DFT results

formula  symmetry  case  functional  remark  result
Ca₂ScRuO₆  Fm-3m  -  WC  not the ground state  magnetic moment 0.21 μB/atom
PdNiCu₄  P4/mmm  -  DFT-PBEsol  -  volume 11.7 Å³/atom
ZnCdC2N4  P2/m  -  DFT-PBEsol  -  highest zone-centre vibration of the computed cell 2057 cm⁻¹; energy of mixing from CdCN2 and ZnCN2 in the R-3m structure 17.35 meV/atom
B₄N₂PAs  P3m1  +1.5% shear, axes [11-20] and [0001]  GFN1-xTB (tight binding)  without LO-TO splitting  highest zone-center phonon 965 cm-1